* Mn<sub>4</sub>Al<sub>5</sub>Bi in No. 129, (001) surface plane: r²SCAN surface energy γ 0.12 J/m^2
* Ti<sub>5</sub>Os<sub>8</sub>Ge<sub>3</sub> in No. 221, (110) surface plane: r²SCAN (remark: may be polar) surface energy γ 2.69 J/m^2
* NaCu<sub>3</sub>Ga<sub>2</sub>Nb<sub>2</sub>O<sub>12</sub> in No. 201, (110) surface plane: r²SCAN (remark: may be polar) surface energy γ 1.17 J/m^2
* RhSn in P6/mmm, (30-31) surface: r²SCAN surface energy γ 1.36 J/m^2
* ZrRuBeSi in No. 216, (111) surface plane: GGA-PBEsol (remark: may be polar) surface energy γ 1.78 J/m^2
* Be<sub>5</sub>Sb<sub>2</sub>Te<sub>4</sub> in No. 119, (101) surface plane: r2SCAN+rVV10 (remark: may be polar) surface energy γ 0.65 J/m^2
* TaRhPt in No. 62, (001) surface plane: r²SCAN surface energy γ 2.20 J/m^2
* HfTa<sub>2</sub>Fe<sub>2</sub>CuInSb<sub>2</sub> in No. 44, (132) surface plane, no spin: r²SCAN (remark: may be polar) surface energy γ 2.05 J/m^2
* Ti<sub>6</sub>InGa<sub>2</sub> in No. 12, (132) surface plane: r²SCAN surface energy γ 1.74 J/m^2
* Na<sub>8</sub>(O<sub>2</sub>)(OH)<sub>6</sub> in No. 2, (010) surface plane: r2SCAN+rVV10 surface energy γ 0.42 J/m^2
* CrB-type YSi in Cmcm, (010) surface: r2SCAN+rVV10 surface energy γ 1.25 J/m^2
* ScMo<sub>3</sub> in No. 156, (01-13) surface plane: r²SCAN surface energy γ 2.40 J/m^2